DFT results

When a nearest-neighbor S_C–Va_Si pair in 4H-CSi in P6₃mc, #186 (4H polytype, charge +1, spin 3/2, on the hexagonal site of Si and the quasi-cubic site of C, about Cs symmetry, nucleus: C with 3 Si at 1.84 to 1.85 Å, with the most spin, mean of 3 alike) is calculated with HSE06 (remark: a state with opposed spins is lower; the ground state is unsure), the carbon-13 contact hyperfine coupling is 34.6 MHz, the dipolar part of the ¹³C hyperfine interaction, (A∥ − A_iso)/2 is 21.2 MHz, the Voronoi spin population of the atom is 0.745 electrons, the s-projected spin magnetization within the atom's PAW sphere is 0.027 electrons and the p-projected spin magnetization within the atom's PAW sphere is 0.362 electrons.

When a nearest-neighbor Sn_C–Va_C pair in diamond (C) (charge -1, spin 1/2, about C2h symmetry, nucleus: C with 4 C at 1.52 to 1.56 Å, 1.52 Å from the atom with the most spin, mean of 4 alike) is calculated with r2SCAN on HSE06 geometries (remark: in a test radical the isotropic part was over 25% off the all-electron value), the carbon-13 contact hyperfine coupling is -7.80 MHz and the dipolar part of the ¹³C hyperfine interaction, (A∥ − A_iso)/2 is 1.40 MHz.